DFT results

Ta-Ru compound Ta2Ru3 (No. 139)
functional: r2SCAN
V/N: 15.6 A^3/atom